Simulation summary

MgSnGe2O6 [R3], Bi replacing Ge (site 2 of 2), 1 in 8 / WC (remark: doubtful) / net spin magnetisation per cell 0.465 Bohr magnetons / largest local magnetic moment (spin contribution) 0.045 Bohr magnetons
CaSn2BiSb [P21/m] / PBEsol (remark: doubtful: the k-mesh, or the interpolation on it, may be too coarse) / lattice constant a 4.726 Å / cell parameter along the b axis 4.534 Å / c-axis length 13.15 Å
Lu4SeS3 [Pm-3m] / r2SCAN / calculated density 9.093 g cm⁻³ / nearest-neighbor distance averaged over all atoms 2.713 Å / lattice constant a 5.426 Å / avg. distance from S to its 6 NNs 2.713 Å / avg. distance from Se to its 6 NNs 2.713 Å
Fe2CoNi3 [P-3m1] / PBEsol+DMFT / maximum dynamically screened moment of a d shell in the paramagnetic state 1.770 Bohr magnetons / largest instantaneous d-shell magnetic moment 2.363 Bohr magnetons / quasi-particle mass in units of the bare band mass 2.898